Calculated properties

Within transition-state theory with Eckart tunneling on r2SCAN-D4//ωB97X-D3(BJ), the gas-phase reaction HfCpCl3 + B(OH)(OSiH3)2 → Hf(OB(OSiH3)2)Cl3 + CpH (second reactant: a molecular model of boron's hydroxyl; surface modeled: silica) (remark: not checked against measurements; another of the model's groups binds in the highest saddle, which may lie too low; part of the path wasn't followed, so the barrier may be higher) is found to have a log₁₀[k_∞(100 °C)/(cm³ molec⁻¹ s⁻¹)] of -24.7, a log₁₀[k_∞(200 °C)/(cm³ molec⁻¹ s⁻¹)] of -23.1, a log₁₀[k_∞(300 °C)/(cm³ molec⁻¹ s⁻¹)] of -22.0 and a log₁₀[k_∞(400 °C)/(cm³ molec⁻¹ s⁻¹)] of -21.2.
Within r2SCAN-D4//ωB97X-D3(BJ), gaseous WHF (name: fluorohydridotungsten) (remark: not checked against measurements; a ground state's spin is unsure) is found to have an EA_ad of 0.94 eV and a vertical electron detachment energy of the anion of 1.10 eV.
The reaction O-H* + Mo(MeCp)(CO)2(NO) → O-Mo(CO)2(NO)* + MeCpH (Mo(MeCp)(CO)2(NO) = dicarbonyl(methylcyclopentadienyl)(nitrosyl)molybdenum) on methylated amorphous SiO2 (a model of SiOCH), with 2.8 Si-CH3 and 1.4 OH per nm² (1.45 nm² cell, gas at 10 Pa) was studied in transition-state theory on ωB97M-V//r2SCAN+rVV10 (remark: r2SCAN+rVV10 missed its lab check on sticking probabilities; one patch of a glass that a learned potential made; the slab may have a lower form), where its log10(r_net / s⁻¹) per site at 150 °C, competing reactions neglected equals -11.0, its log10(r_net / s⁻¹) per site at 250 °C, competing reactions neglected equals -9.0, its log10(r_net / s⁻¹) per site at 350 °C, competing reactions neglected equals -7.8 and its log10(r_net / s⁻¹) per site at 450 °C, competing reactions neglected equals -7.0.
An ordered monolayer of the alkyne C14H26 (R-C≡CH → RCC* + ½ H2, R = dodecyl) on (110) face of bare molybdenum (4.09 molecules per nm², 2 per cell) was studied in rev-vdW-DF2 (remark: not checked against measurements), where its reaction energy per molecule relative to the uncoated surface and gas-phase molecules (negative = favorable) equals -4.31 eV, its grafting energy per unit area from the vapour onto the ungrafted surface (negative = favourable) equals -17.6 eV/nm² and its work function Φ of the uncoated substrate equals 4.84 eV.